## W4Se5Te3 (P3m1), -1.2% biaxial strain in the (0001) plane
PBE+D3(BJ) results
(0001) out-of-plane strain: 0.499 %

## Ge5Si3 (No. 156), (0001) in-plane biaxial strain of +1.5%
Tersoff (force field) results
strain energy: 5.723 meV/atom
mean in-plane stress (negative in compression): 2.786 GPa